wurtzite zinc monoxide, calcium–vacancy pair moving on the zinc sublattice, path: the lowest for long-range travel within one plane, charge -2 by GGA-PBEsol (remark: a rival form or path lies close; not checked against measurements) -> lowest principal value of the saddle's elastic dipole less the ground state's orientation average (positive if it expands the crystal) -3.4 eV, middle principal value of the saddle's elastic dipole less the ground state's orientation average (positive if it expands the crystal) -1.7 eV, highest principal value of the saddle's elastic dipole less the ground state's orientation average (positive if it expands the crystal) 8.0 eV
3C-SiC (F-43m), O migration by the vacancy mechanism, path: the lowest for long-range travel, on C's site, paired with a vacancy of C, charge +2 by GGA-PBEsol (remark: a rival form or path lies close; not checked against measurements) -> lowest principal value of the saddle's elastic dipole less the ground state's orientation average (positive if it expands the crystal) -14.2 eV, middle principal value of the saddle's elastic dipole less the ground state's orientation average (positive if it expands the crystal) 12.8 eV, highest principal value of the saddle's elastic dipole less the ground state's orientation average (positive if it expands the crystal) 18.5 eV
face-centered cubic iridium, germanium–vacancy pair moving on the iridium sublattice, path: the lowest for long-range travel by RPBE (remark: the same calculation in PBEsol missed its lab check) -> lowest principal value of the saddle's elastic dipole less the ground state's orientation average (positive if it expands the crystal) 0.6 eV, middle principal value of the saddle's elastic dipole less the ground state's orientation average (positive if it expands the crystal) 2.8 eV, highest principal value of the saddle's elastic dipole less the ground state's orientation average (positive if it expands the crystal) 14.2 eV
baddeleyite-type hafnium(IV) oxide, nickel diffusing interstitially, path: the lowest for long-range travel within one plane, charge 0 by GGA-PBEsol (remark: not checked against measurements) -> lowest principal value of the saddle's elastic dipole less the ground state's orientation average (positive if it expands the crystal) 0.4 eV, middle principal value of the saddle's elastic dipole less the ground state's orientation average (positive if it expands the crystal) 13.3 eV, highest principal value of the saddle's elastic dipole less the ground state's orientation average (positive if it expands the crystal) 14.6 eV